First-principles data

Q: What does HSE06 give for neutral Si on the Au site (Si<sub>Au</sub>) in BaAuIn<sub>2</sub>Si (I4mm, No. 107) (25-atom supercell, elemental reference states) (remark: doubtful: it includes the strain energy of another functional's geometry)?
A: The defect formation enthalpy ΔH<sub>f</sub> is 1.43 eV.